CsIrO3 [P63/mmc]
functional: r2SCAN
weighted surface energy γ̄ (Wulff shape): 0.28 J m-2
Wulff area fraction of the main facet family: 83 %
Wulff shape flatness: 1
elongation of the Wulff shape: 4.03
E_f of a 5 nm nanoparticle: -1.137 eV per atom

Ba3CsO13RbRhTa3 [Cmcm]
functional: r2SCAN+rVV10
weighted surface energy γ̄ (Wulff shape): 0.50 J m-2
Wulff area fraction of the main facet family: 74 %
Wulff shape flatness: 5.23
elongation of the Wulff shape: 1.01
sphericity of the Wulff shape: 0.59
E_f of a 5 nm nanoparticle: -2.836 eV per atom

WIr8Tl [I4/mmm]
functional: r2SCAN
weighted surface energy γ̄ (Wulff shape): 0.64 J m-2
Wulff area fraction of the main facet family: 83 %
Wulff shape flatness: 9.06
elongation of the Wulff shape: 1
sphericity of the Wulff shape: 0.47

SrSc4Ru3Sb [P4/nmm]
functional: r2SCAN
weighted surface energy γ̄ (Wulff shape): 0.77 J m-2
Wulff area fraction of the main facet family: 65 %
Wulff shape flatness: 3.73
elongation of the Wulff shape: 1
sphericity of the Wulff shape: 0.70
E_f of a 5 nm nanoparticle: -0.601 eV per atom

α-Li3N
functional: r2SCAN
weighted surface energy γ̄ (Wulff shape): 0.68 J m-2
Wulff area fraction of the main facet family: 72 %
Wulff shape flatness: 1
elongation of the Wulff shape: 1.69
sphericity of the Wulff shape: 0.87
E_f of a 5 nm nanoparticle: -0.383 eV per atom

ZnInS2 [P-3m1]
functional: r2SCAN+rVV10
weighted surface energy γ̄ (Wulff shape): 0.34 J m-2
Wulff area fraction of the main facet family: 47 %
Wulff shape flatness: 2.36
elongation of the Wulff shape: 1
sphericity of the Wulff shape: 0.79
E_f of a 5 nm nanoparticle: -0.683 eV per atom

Ge4K2Ni4Sr [I4/mmm]
functional: r2SCAN+rVV10
weighted surface energy γ̄ (Wulff shape): 0.29 J m-2
Wulff area fraction of the main facet family: 77 %
Wulff shape flatness: 6.6
elongation of the Wulff shape: 1
sphericity of the Wulff shape: 0.54
E_f of a 5 nm nanoparticle: -0.228 eV per atom

BiMoO5Tl [P-1]
functional: r2SCAN
weighted surface energy γ̄ (Wulff shape): 0.20 J m-2
Wulff area fraction of the main facet family: 43 %
Wulff shape flatness: 1.97
elongation of the Wulff shape: 1.1
E_f of a 5 nm nanoparticle: -1.642 eV per atom

Ti14Ge3N12 [P-6m2]
functional: r2SCAN
weighted surface energy γ̄ (Wulff shape): 1.64 J m-2
Wulff area fraction of the main facet family: 59 %
Wulff shape flatness: 1.82
elongation of the Wulff shape: 1
sphericity of the Wulff shape: 0.86
E_f of a 5 nm nanoparticle: -1.527 eV per atom

Ag10Te [I4/mmm]
functional: r2SCAN+rVV10
remark: with most of the surface rearranged
weighted surface energy γ̄ (Wulff shape): 0.38 J m-2
Wulff area fraction of the main facet family: 74 %
Wulff shape flatness: 5.5
elongation of the Wulff shape: 1
E_f of a 5 nm nanoparticle: 0.106 eV per atom

Nb8O16RbSr3 [P21/m]
functional: r2SCAN
weighted surface energy γ̄ (Wulff shape): 0.90 J m-2
Wulff area fraction of the main facet family: 59 %
Wulff shape flatness: 2.87
elongation of the Wulff shape: 1.02
sphericity of the Wulff shape: 0.74
E_f of a 5 nm nanoparticle: -2.689 eV per atom

Ge32Y15 [P321]
functional: r2SCAN
weighted surface energy γ̄ (Wulff shape): 0.59 J m-2
Wulff area fraction of the main facet family: 55 %
Wulff shape flatness: 2.48
elongation of the Wulff shape: 1
sphericity of the Wulff shape: 0.80
E_f of a 5 nm nanoparticle: -0.487 eV per atom

SSeSi6Ti4 [Amm2]
functional: r2SCAN
weighted surface energy γ̄ (Wulff shape): 0.67 J m-2
Wulff area fraction of the main facet family: 69 %
Wulff shape flatness: 4.4
elongation of the Wulff shape: 1.09
sphericity of the Wulff shape: 0.64
E_f of a 5 nm nanoparticle: -0.647 eV per atom

Hf5O9S [P21/c]
functional: r2SCAN
weighted surface energy γ̄ (Wulff shape): 0.93 J m-2
Wulff area fraction of the main facet family: 51 %
Wulff shape flatness: 2.16
elongation of the Wulff shape: 1.06
sphericity of the Wulff shape: 0.77
E_f of a 5 nm nanoparticle: -3.454 eV per atom

Br6NaRb2Ru [P21/c]
functional: r2SCAN+rVV10
weighted surface energy γ̄ (Wulff shape): 0.29 J m-2
Wulff area fraction of the main facet family: 20 %
Wulff shape flatness: 1
elongation of the Wulff shape: 1.02
sphericity of the Wulff shape: 0.95
E_f of a 5 nm nanoparticle: -1.243 eV per atom

LiAl7O2N6 [P2/m]
functional: PBEsol
weighted surface energy γ̄ (Wulff shape): 1.05 J m-2
Wulff area fraction of the main facet family: 67 %
Wulff shape flatness: 4.37
elongation of the Wulff shape: 1.09
sphericity of the Wulff shape: 0.63
E_f of a 5 nm nanoparticle: -1.647 eV per atom